PBE gives the (100) surface plane of TiPdSi₂ (space group Pmn2₁, orthorhombic) (thickness t = 7.8 Å) (remark: doubtful: it includes the strain energy of another functional's geometry) a surface energy of 1.16 J/m2.
r2SCAN predicts that the (112̄0) surface plane of CaCd₂As₂ (space group P3̄m1, trigonal) (thickness t = 8.7 Å) (remark: doubtful: it includes the strain energy of another functional's geometry) has a surface energy of 0.73 J/m2.
LDA gives the (112̄0) surface plane of Hf₂Zr₂CN₃ (space group P3̄m1, trigonal) (thickness t = 4.7 Å) (remark: doubtful: it includes the strain energy of another functional's geometry) a surface energy of 3.34 J/m2.
BLYP+D3(BJ) gives the (010) surface plane of CuTe₂Br (space group P2₁/c, monoclinic) (thickness t = 12.0 Å) (remark: doubtful: it includes the strain energy of another functional's geometry) a surface energy of 0.60 J/m2.
PBE gives the (101̄0) surface plane of Ta₂TiC₃ (space group P3̄m1, trigonal) (thickness t = 5.4 Å) (remark: doubtful: it includes the strain energy of another functional's geometry) a surface energy of 3.79 J/m2.
MACE-MPA-0 (machine-learned potential) gives the (110) surface plane of TiVGe₂Si₂ (space group F222, orthorhombic) (thickness t = 8.4 Å) a surface energy of 1.90 J/m2.
PBEsol gives the (112̄0) surface plane of barium sulfide (BaS) (space group P6₃/mmc, hexagonal) (thickness t = 8.7 Å) a surface energy of 0.62 J/m2.
LDA predicts that the (110) surface plane of Na₂CdPb (space group F4̄3m, cubic) (thickness t = 5.3 Å) (remark: doubtful: it includes the strain energy of another functional's geometry) has a surface energy of 0.44 J/m2.
PET-OMat-S (machine-learned potential) predicts that the (112̄0) surface plane of Na₂PtC₂ (space group P3̄m1, trigonal) (thickness t = 4.5 Å) has a surface energy of 0.39 J/m2.
optB88-vdW gives the (100) surface plane of PdNiInSb (space group Pmn2₁, orthorhombic) (thickness t = 7.3 Å) (remark: doubtful: it includes the strain energy of another functional's geometry) a surface energy of 1.17 J/m2.
SevenNet-l3i5 (machine-learned potential) gives the (10-10) surface of InGa5As6 (space group P31m) (12.1 Å film) a surface energy of 0.47 J/m2.
PBE predicts that the (110) surface plane of MnCoCuAl (space group P4mm, tetragonal) (thickness t = 4.2 Å) (remark: not the ground state) has a surface energy of 1.61 J/m2.